First-principles data

compound	space group	case	method	remark	surface energy [J/m2]
Ta5W4Pd	P4/mmm	(110) surface, 9.1 Å film	SG4	doubtful: it includes the strain energy of another functional's geometry	2.98
AuAg2Sn(100) surface	I-4m2	8.6-Å-thick slab	MS-PBEl	doubtful: it includes the strain energy of another functional's geometry	0.71
Mg2AuAg(110) surface	Fm-3m	11.5-Å-thick slab	TM	doubtful: it includes the strain energy of another functional's geometry	1.14
ScHf4Rh5(110) surface	P4/mmm	4.6-Å-thick slab	PBEsol	-	1.67
thallium astatide(001) surface	Fm-3m	14.0-Å-thick slab	PET-MAD-S 1.6 (machine-learned potential)	-	0.05
CoPS	Pca21	(100) surface, 10.7 Å film	HSE12s	doubtful: it includes the strain energy of another functional's geometry	1.42
ThSi2-type YSi2	I41/amd	(110) surface, 11.1 Å film	PBEsol	-	0.90
Nb3Ge2(100) surface	P4/mbm	13.6-Å-thick slab	LDA	doubtful: it includes the strain energy of another functional's geometry	2.44
dizirconium silicide(001) surface	I4/mmm	7.6-Å-thick slab	rVV10	doubtful: it includes the strain energy of another functional's geometry	1.96
Mg2NbPd3(101) surface	P4/mmm	11.3-Å-thick slab	r2SCAN	-	1.73
YFe2BSi(100) surface	I4mm	3.7-Å-thick slab	r2SCAN	-	1.92
CaYS2(11-20) surface	P6_3/mmc	9.7-Å-thick slab	r2SCAN	-	1.06
MgAgSn(110) surface	I4/mmm	6.8-Å-thick slab	PBEsol	-	0.77
La4CoBi2(100) surface	I4/mmm	12.4-Å-thick slab	r2SCAN	-	0.73
In3Al2As4Sb	Imm2	(010) surface, 6.4 Å film	r2SCAN+D3(BJ)	-	0.80
CuGa2Te4(101) surface	I-42m	15.5-Å-thick slab	HISS	doubtful: it includes the strain energy of another functional's geometry	0.45